MnSe (space group #164), +2% biaxial strain in the (0001) plane | r²SCAN+rVV10 | strain perpendicular to the (0001) plane: -1.891 %
V2SnS5Te (space group #156), +1% biaxial strain in the (0001) plane | r²SCAN+D3(BJ) | strain perpendicular to the (0001) plane: -0.692 %
YGeTaO6 (space group #149), -1% biaxial strain in the (0001) plane | r2SCAN | strain perpendicular to the (0001) plane: 1.113 %
PrNi5 (space group P6/mmm), +0.8% biaxial strain in the (0001) plane | PBEsol | strain perpendicular to the (0001) plane: -0.571 %
GaBN2 (space group #156), +1% biaxial strain in the (0001) plane | PBEsol | strain perpendicular to the (0001) plane: -0.313 %
CrP2Se6 (space group #146), -3% biaxial strain in the (0001) plane | r²SCAN+rVV10 | strain perpendicular to the (0001) plane: 1.639 %
HfSn2PtS8 (space group P3m1), +1.2% biaxial strain in the (0001) plane | r²SCAN+rVV10 | strain perpendicular to the (0001) plane: -1.006 %
ZnSnEu3Te5 (space group #160), +1.5% biaxial strain in the (0001) plane | PBEsol | strain perpendicular to the (0001) plane: -1.570 %
Ti3Sr2BaO9 (space group #164), +2.4% biaxial strain in the (0001) plane | r2SCAN | strain perpendicular to the (0001) plane: -1.303 %
Ga2B5N6P (space group #160), +2% biaxial strain in the (0001) plane | r2SCAN | strain perpendicular to the (0001) plane: -0.578 %
Zr5Se6Te4 (space group #164), -0.5% biaxial strain in the (0001) plane | r²SCAN+rVV10 | strain perpendicular to the (0001) plane: 0.287 %
GeSbTe3 (space group #160), +4.5% biaxial strain in the (0001) plane | r²SCAN+rVV10 | strain perpendicular to the (0001) plane: -8.058 %
AlGa6AsSb6 (space group #160), +1% biaxial strain in the (0001) plane | r2SCAN | strain perpendicular to the (0001) plane: -0.458 %
Mo3W4 (space group #166), +2.4% biaxial strain in the (0001) plane | r2SCAN | strain perpendicular to the (0001) plane: -1.888 %
Hf5S6Te4 (space group P3m1), +2.25% biaxial strain in the (0001) plane | r²SCAN+D3(BJ) | strain perpendicular to the (0001) plane: -1.230 %
Zn17Y2 (space group #166), +1.2% biaxial strain in the (0001) plane | r2SCAN | strain perpendicular to the (0001) plane: -0.508 %
Ta4SnC2As (space group P-6m2), +2.4% biaxial strain in the (0001) plane | r2SCAN | strain perpendicular to the (0001) plane: -2.256 %
Lu2S3 (space group #166), +2% biaxial strain in the (0001) plane | HSE06+D3 | strain perpendicular to the (0001) plane: -0.963 %
Ni7Sn (space group P-6m2), -1.2% biaxial strain in the (0001) plane | r2SCAN | strain perpendicular to the (0001) plane: 0.943 %
Sr2Cu2Al (space group R-3m), +1.2% biaxial strain in the (0001) plane | r2SCAN | strain perpendicular to the (0001) plane: -0.015 %
Zr4S2Se5Te (space group #156), -0.75% biaxial strain in the (0001) plane | r²SCAN+D3(BJ) | strain perpendicular to the (0001) plane: 0.341 %
GePb8C3 (space group #156), +1% biaxial strain in the (0001) plane | r²SCAN+rVV10 | strain perpendicular to the (0001) plane: -0.291 %
ZnCd7SeTe7 (space group #160), -2% biaxial strain in the (0001) plane | r2SCAN | strain perpendicular to the (0001) plane: 1.606 %
SnTe2 (space group P63mc), -3% biaxial strain in the (0001) plane | r²SCAN+rVV10 | strain perpendicular to the (0001) plane: 5.556 %